rev-vdW-DF2 gives Ru(acac) adsorbed on Ru/Si-terminated CsCl-type RuSi(110) (acac: acetylacetonate) a shortest bond from adsorbate Ru to surface Si of 2.27 Å, a shortest bond from adsorbate Ru to surface Ru of 2.44 Å, a longest C-C bond length within the adsorbate of 1.50 Å, a longest Ru-O bond length within the adsorbate of 2.06 Å and a longest C-O bond length within the adsorbate of 1.29 Å.